First-principles data

According to r2SCAN, CaGa2As2O7 (space group R32) has a square root of the per-axis mean-square displacement (MSD) of Ca at 298 K of 0.098 Å, a square root of the per-axis mean-square displacement (MSD) of Ga at 298 K of 0.093 Å, a square root of the per-axis mean-square displacement (MSD) of As at 298 K of 0.093 Å and a square root of the per-axis mean-square displacement (MSD) of O at 298 K of 0.130 Å.
At the r2SCAN level, MnZn₂S₃ (space group Cc) shows a square root of the per-axis mean-square displacement (MSD) of Zn at 298 K of 0.108 Å, a square root of the per-axis mean-square displacement (MSD) of Mn at 298 K of 0.109 Å and a square root of the per-axis mean-square displacement (MSD) of S at 298 K of 0.097 Å.
At the r²SCAN+U level, PdCoMgO₄ (space group Imma) shows a square root of the per-axis mean-square displacement (MSD) of Mg at 298 K of 0.075 Å, a square root of the per-axis mean-square displacement (MSD) of Co at 298 K of 0.072 Å, a square root of the per-axis mean-square displacement (MSD) of Pd at 298 K of 0.056 Å and a square root of the per-axis mean-square displacement (MSD) of O at 298 K of 0.076 Å.
According to r²SCAN+rVV10, HgCdS2 (space group P3m1) has a square root of the per-axis mean-square displacement (MSD) of Hg at 298 K of 0.190 Å, a square root of the per-axis mean-square displacement (MSD) of Cd at 298 K of 0.145 Å and a square root of the per-axis mean-square displacement (MSD) of S at 298 K of 0.136 Å.
According to r2SCAN, NaSr₃Be₃B₃O₉F₄ (space group R3m) has a square root of the per-axis mean-square displacement (MSD) of Na at 298 K of 0.140 Å, a square root of the per-axis mean-square displacement (MSD) of Sr at 298 K of 0.096 Å, a square root of the per-axis mean-square displacement (MSD) of Be at 298 K of 0.087 Å, a square root of the per-axis mean-square displacement (MSD) of B at 298 K of 0.087 Å, a square root of the per-axis mean-square displacement (MSD) of O at 298 K of 0.107 Å and a square root of the per-axis mean-square displacement (MSD) of F at 298 K of 0.105 Å.
According to r²SCAN+U+rVV10, W₆PCl₁₇ (space group C2) has a square root of the per-axis mean-square displacement (MSD) of W at 298 K of 0.113 Å, a square root of the per-axis mean-square displacement (MSD) of P at 298 K of 0.104 Å and a square root of the per-axis mean-square displacement (MSD) of Cl at 298 K of 0.138 Å.
At the r2SCAN level, MoGdO₄Cl (space group C2/m) shows a square root of the per-axis mean-square displacement (MSD) of Gd at 298 K of 0.086 Å, a square root of the per-axis mean-square displacement (MSD) of Mo at 298 K of 0.086 Å, a square root of the per-axis mean-square displacement (MSD) of O at 298 K of 0.125 Å and a square root of the per-axis mean-square displacement (MSD) of Cl at 298 K of 0.141 Å.
According to r2SCAN, MgCdO2 (space group Cm) has a square root of the per-axis mean-square displacement (MSD) of Mg at 298 K of 0.086 Å, a square root of the per-axis mean-square displacement (MSD) of Cd at 298 K of 0.100 Å and a square root of the per-axis mean-square displacement (MSD) of O at 298 K of 0.093 Å.
At the r²SCAN+rVV10 level, HfGeS₄ (space group Cmc2₁) shows a square root of the per-axis mean-square displacement (MSD) of Hf at 298 K of 0.082 Å, a square root of the per-axis mean-square displacement (MSD) of Ge at 298 K of 0.093 Å and a square root of the per-axis mean-square displacement (MSD) of S at 298 K of 0.099 Å.
At the r2SCAN level, AgBiIn4S8 (space group R3m) shows a square root of the per-axis mean-square displacement (MSD) of Ag at 298 K of 0.143 Å, a square root of the per-axis mean-square displacement (MSD) of Bi at 298 K of 0.114 Å, a square root of the per-axis mean-square displacement (MSD) of In at 298 K of 0.115 Å and a square root of the per-axis mean-square displacement (MSD) of S at 298 K of 0.107 Å.
At the r2SCAN level, Cu2HgSiTe2S2 (space group C2) shows a square root of the per-axis mean-square displacement (MSD) of Cu at 298 K of 0.132 Å, a square root of the per-axis mean-square displacement (MSD) of Hg at 298 K of 0.146 Å, a square root of the per-axis mean-square displacement (MSD) of Si at 298 K of 0.092 Å, a square root of the per-axis mean-square displacement (MSD) of Te at 298 K of 0.100 Å and a square root of the per-axis mean-square displacement (MSD) of S at 298 K of 0.101 Å.
According to r2SCAN, Zn₂MgO₃ (space group Cc) has a square root of the per-axis mean-square displacement (MSD) of Mg at 298 K of 0.080 Å, a square root of the per-axis mean-square displacement (MSD) of Zn at 298 K of 0.084 Å and a square root of the per-axis mean-square displacement (MSD) of O at 298 K of 0.082 Å.
At the r2SCAN level, ZnAgAsS₃ (space group Cc) shows a square root of the per-axis mean-square displacement (MSD) of Ag at 298 K of 0.172 Å, a square root of the per-axis mean-square displacement (MSD) of Zn at 298 K of 0.116 Å, a square root of the per-axis mean-square displacement (MSD) of As at 298 K of 0.104 Å and a square root of the per-axis mean-square displacement (MSD) of S at 298 K of 0.109 Å.
According to r2SCAN, Ga₂MnSeS₃ (space group P1) has a square root of the per-axis mean-square displacement (MSD) of Mn at 298 K of 0.114 Å, a square root of the per-axis mean-square displacement (MSD) of Ga at 298 K of 0.102 Å, a square root of the per-axis mean-square displacement (MSD) of Se at 298 K of 0.104 Å and a square root of the per-axis mean-square displacement (MSD) of S at 298 K of 0.105 Å.
At the r²SCAN+U level, ScFeSr₂O₅ (space group Cmc2₁) shows a square root of the per-axis mean-square displacement (MSD) of Sr at 298 K of 0.078 Å, a square root of the per-axis mean-square displacement (MSD) of Fe at 298 K of 0.070 Å, a square root of the per-axis mean-square displacement (MSD) of Sc at 298 K of 0.070 Å and a square root of the per-axis mean-square displacement (MSD) of O at 298 K of 0.082 Å.
At the r²SCAN+rVV10 level, As₂Se₂S (space group C2/m) shows a square root of the per-axis mean-square displacement (MSD) of As at 298 K of 0.130 Å, a square root of the per-axis mean-square displacement (MSD) of Se at 298 K of 0.122 Å and a square root of the per-axis mean-square displacement (MSD) of S at 298 K of 0.111 Å.
At the r2SCAN level, CuTlPO₄ (space group C2/c) shows a square root of the per-axis mean-square displacement (MSD) of Tl at 298 K of 0.145 Å, a square root of the per-axis mean-square displacement (MSD) of Cu at 298 K of 0.100 Å, a square root of the per-axis mean-square displacement (MSD) of P at 298 K of 0.095 Å and a square root of the per-axis mean-square displacement (MSD) of O at 298 K of 0.122 Å.
At the r²SCAN+rVV10 level, ordered Hg₀.₂Cd₀.₈Te (space group R3m) shows a square root of the per-axis mean-square displacement (MSD) of Hg at 298 K of 0.212 Å, a square root of the per-axis mean-square displacement (MSD) of Cd at 298 K of 0.168 Å and a square root of the per-axis mean-square displacement (MSD) of Te at 298 K of 0.150 Å.
At the r2SCAN level, beta-Ga₂Se₃ shows a square root of the per-axis mean-square displacement (MSD) of Ga at 298 K of 0.105 Å and a square root of the per-axis mean-square displacement (MSD) of Se at 298 K of 0.107 Å.
At the r2SCAN level, Ti₂La₂O₅Se₂ (space group C2/m) shows a square root of the per-axis mean-square displacement (MSD) of La at 298 K of 0.076 Å, a square root of the per-axis mean-square displacement (MSD) of Ti at 298 K of 0.076 Å, a square root of the per-axis mean-square displacement (MSD) of O at 298 K of 0.090 Å and a square root of the per-axis mean-square displacement (MSD) of Se at 298 K of 0.083 Å.
According to r2SCAN, Ba3SrN2F2 (space group Cm) has a square root of the per-axis mean-square displacement (MSD) of Ba at 298 K of 0.104 Å, a square root of the per-axis mean-square displacement (MSD) of Sr at 298 K of 0.098 Å, a square root of the per-axis mean-square displacement (MSD) of N at 298 K of 0.118 Å and a square root of the per-axis mean-square displacement (MSD) of F at 298 K of 0.146 Å.
At the r²SCAN+rVV10 level, InCuGeSe₄ (space group I4̄) shows a square root of the per-axis mean-square displacement (MSD) of Cu at 298 K of 0.133 Å, a square root of the per-axis mean-square displacement (MSD) of In at 298 K of 0.112 Å, a square root of the per-axis mean-square displacement (MSD) of Ge at 298 K of 0.105 Å and a square root of the per-axis mean-square displacement (MSD) of Se at 298 K of 0.110 Å.
At the r²SCAN+rVV10 level, SnSr₂S₄ (space group Ama2) shows a square root of the per-axis mean-square displacement (MSD) of Sr at 298 K of 0.133 Å, a square root of the per-axis mean-square displacement (MSD) of Sn at 298 K of 0.100 Å and a square root of the per-axis mean-square displacement (MSD) of S at 298 K of 0.116 Å.
According to r2SCAN, RuPtSrO₆ (space group P312) has a square root of the per-axis mean-square displacement (MSD) of Sr at 298 K of 0.093 Å, a square root of the per-axis mean-square displacement (MSD) of Pt at 298 K of 0.071 Å, a square root of the per-axis mean-square displacement (MSD) of Ru at 298 K of 0.074 Å and a square root of the per-axis mean-square displacement (MSD) of O at 298 K of 0.099 Å.